Calculated properties

1. a regular C-O bond near the interface of SiO2 on 4H-SiC(1-100), 0.4 Å into the amorphous SiO2 from interface 1, total charge 0, reaction: C-O + H2O → C-OH + H-O: DFT-HSE06 (remark: one path at one site in one model; may include a change elsewhere in the stack; the products have a lower arrangement; not checked against measurements) energy of the final state relative to the neutral site alone and H2O in the gas 1.21 eV
2. regular Hf–O bond, near-interface, HfO2 on Ge(001), 1.8 Å into the amorphous HfO2 from interface 1, the upper (001) face of Ge against HfO2, total charge 0, reaction: among the atoms of Hf-O + H2O, a step that breaks Ge-Ge, O-Hf, O-Hf, Hf-O and O-H and forms Ge-O, Hf-O, Hf-O and O-H: HISS (remark: one path at one site in one model; an end point may not be fully relaxed; not checked against measurements) energy of the final state relative to the neutral site alone and H2O in the gas -1.47 eV
3. a regular In-O bond near the interface of Al2O3 on cation-terminated In0.5Ga0.5As(001), 0.5 Å into the amorphous Al2O3 from interface 1, the upper cation-terminated (001) face of In0.5Ga0.5As against Al2O3, total charge 0, reaction: In-O + H2O → In-OH + H-O: DFT-HSE06 (remark: one path at one site in one model; the products have a lower arrangement; not checked against measurements) energy of the final state relative to the neutral site alone and H2O in the gas 0.40 eV